When the (01-13) surface of Y3CSe2 in P-3m1 is calculated with r2SCAN+rVV10, the surface formation energy is 1.07 J/m2.
We ran r2SCAN meta-GGA on the ordered Ba0.5Sr0.5Dy2O4 (010) surface in Pmc21 and found that its surface formation energy is 0.95 J/m2.
When the Sc3As2Se (103) surface in Immm is calculated with r2SCAN meta-GGA, the surface formation energy is 0.68 J/m2.
When the Cs12K3Au4 (100) surface in Im-3m is calculated with r2SCAN meta-GGA, the surface formation energy is 0.10 J/m2.
We ran r2SCAN+rVV10 on the ZrNiSn half-Heusler (331) surface (no spin) (remark: may be polar) and found that its surface formation energy is 2.32 J/m2.
When the La4Bi2O9 (1-12) surface in P1 is calculated with r2SCAN meta-GGA, the surface formation energy is 0.55 J/m2.
When the (0001) surface of Ba2Ga3Sn in P3m1 is calculated with r2SCAN meta-GGA, the surface formation energy is 0.85 J/m2.
We ran r2SCAN meta-GGA on the Sc4Te3 (321) surface in I-43d and found that its surface formation energy is 0.87 J/m2.
We ran r2SCAN+rVV10 on the (010) surface of Zn5Te4Se in Imm2 and found that its surface formation energy is 0.44 J/m2.
We ran r2SCAN meta-GGA on the Ga2Te3 (110) surface in Cc (remark: may be polar) and found that its surface formation energy is 0.41 J/m2.
When the (10-12) surface of InGeTe3 in P-31m is calculated with r2SCAN meta-GGA, the surface formation energy is 0.14 J/m2.
When the L10 FePd (101) surface is calculated with r2SCAN meta-GGA, the surface formation energy is 1.79 J/m2.
We ran r2SCAN meta-GGA on the ordered Sn0.25Si0.75O2 (121) surface in Immm and found that its surface formation energy is 1.21 J/m2.
We ran r2SCAN meta-GGA on the Pd4Cu3 (11-1) surface in C2/m and found that its surface formation energy is 1.60 J/m2.
We ran r2SCAN meta-GGA on the AgCu2SbSe4 (001) surface in I-42m and found that its surface formation energy is 0.29 J/m2.
When the MnGaAl2 (211) surface in P42/mnm is calculated with r2SCAN meta-GGA, the surface formation energy is 1.45 J/m2.
When the Y2Se (001) surface in Cmcm is calculated with r2SCAN meta-GGA, the surface formation energy is 0.74 J/m2.
We ran r2SCAN meta-GGA on the Ho3VO6 (21-31) surface in R-3 and found that its surface formation energy is 1.36 J/m2.
When the (01-15) surface of Y2Zr2N3 in R-3m is calculated with r2SCAN meta-GGA, the surface formation energy is 1.23 J/m2.
When the Tm2Fe17C3 (0001) surface in R-3m is calculated with r2SCAN meta-GGA, the surface formation energy is 2.24 J/m2.
We ran r2SCAN meta-GGA on the (112) surface of La4Zn3Bi8 in I-42m and found that its surface formation energy is 0.61 J/m2.
We ran r2SCAN meta-GGA on the LaSnO (101) surface in P4/nmm and found that its surface formation energy is 0.67 J/m2.
When the (30-31) surface of SrZn5 in P6/mmm is calculated with r2SCAN meta-GGA, the surface formation energy is 0.94 J/m2.
When the VNi (110) surface in P4/mmm (no spin) is calculated with r2SCAN meta-GGA, the surface formation energy is 2.90 J/m2.